Calculated properties

crystal, symmetry, functional, result
LiCr2F6 (lithium chromium fluoride), "Pc, #7", r2SCAN+U, mean Bader basin volume V_Bader of Li 3.1 Å^3; mean Bader basin volume V_Bader of Cr 8.9 Å^3; mean Bader basin volume V_Bader of F 13.5 Å^3
La-Mg-Zn compound La3Mg2Zn7, "R-3m, #166", DFT (r2SCAN), mean Bader basin volume V_Bader of La 24.6 Å^3; mean Bader basin volume V_Bader of Mg 7.3 Å^3; mean Bader basin volume V_Bader of Zn 22.9 Å^3
ZrPTe, "P4/nmm, #129", r2SCAN+rVV10, mean Bader basin volume V_Bader of Zr 14.0 Å^3; mean Bader basin volume V_Bader of P 18.2 Å^3; mean Bader basin volume V_Bader of Te 36.2 Å^3
Np3ZrP4 (neptunium zirconium phosphide), "Cmmm, #65", DFT (r2SCAN), mean Bader basin volume V_Bader of Np 20.8 Å^3; mean Bader basin volume V_Bader of Zr 14.6 Å^3; mean Bader basin volume V_Bader of P 25.3 Å^3